Computed values

A Cr-for-Si substitution (CrSi) in 4H-SiC (4H polytype, charge -2, spin 2, on the quasi-cubic site of Si, about C3v symmetry, nucleus: C with 4 Si at 1.87 to 1.92 Å, 4.8 Å from the atom with the most spin, mean of 3 alike) was studied in r²SCAN on HSE06 geometries (remark: in a test radical the isotropic part was over 25% off the all-electron value), where its isotropic ¹³C hyperfine coupling constant equals 2.05 MHz and its ¹³C anisotropic hyperfine parameter b (A∥ = a + 2b) equals 0.21 MHz.